DFT results

amorphous phase of InGaZnO4 (3 K/ps quench), Zn atom (neighbours O at 2.01, 2.02, 2.36 and 2.50 Å; H at 1.53 Å; nearest metal Ga at 2.80 Å; 1.53 Å from the defect) at an O vacancy holding two H (charge 0; as two H on metals; the missing O was bonded to 2 In and 1 Ga; nearest metals Ga at 1.9 Å, In at 2.0 Å, In at 2.5 Å, Zn at 3.1 Å and Ga at 3.4 Å)
functional: DFT (r2SCAN)
remark: such values missed their lab check; a learned potential made the glass
zinc-67 quadrupolar coupling C_Q: -40.4 MHz
quadrupolar asymmetry: 0.50